compound	space group	system	theory	result
TiAuB	P-3m1	-	HSE06 hybrid DFT	density of states within about 0.2 eV of the Fermi level 0.298 states/eV per atom
B2AsN	P-4m2	at 2 GPa	r2SCAN meta-GGA	volume 9.5 Å³ per atom
TlNaTeBr4Cl2	C2	-	r2SCAN meta-GGA	formation energy -1.02 eV per atom
Hf6Ag5Au	Cmm2	-	DFT (PBEsol)	bulk modulus 137 GPa